Al8Mo3 in C2/m, 0.2 at.% excess Al, cell with β = 101° by r2SCAN + transition-state theory with r2SCAN vibrations (remark: this method missed its lab check on diffusion in compounds; a lower path may exist; uses lower magnetic states in which it wasn't relaxed) → activation energy for net-transport (non-tracer) diffusion of whole formula units along the c axis at 300 °C 4.85 eV, log10 of the mass-transport (not tracer) diffusion coefficient of whole formula units in cm²/s at 100 °C along the c axis -65.5, log10 of the mass-transport (not tracer) diffusion coefficient of whole formula units in cm²/s at 300 °C along the c axis -42.6, log10 of the mass-transport (not tracer) diffusion coefficient of whole formula units in cm²/s at 400 °C along the c axis -36.3, pre-exponential factor of the net-transport (non-tracer) diffusion coefficient of whole formula units along the c axis 1 cm²/s, diffusional activation volume, net transport of stoichiometric formula units rather than tracer, c direction 0.97 atomic volumes
bare CoSi2(111), ending in a Si-Co-Si trilayer, surface Si atom (bonded to 3 Co and 3 Si, and to F of the adsorbate; level with the adsorbate-free surface's top heavy atom) beside reacted SF6 (split into F3S (on Co) and 3 × F (on Si)), coverage 0.91 per nm² by r2SCAN on r2SCAN+rVV10 geometries (remark: other products may be lower) → Si Bader charge (ground state) 1.20 e, Bader charge on Si in the core-hole state, including the charge of the hole 0.39 e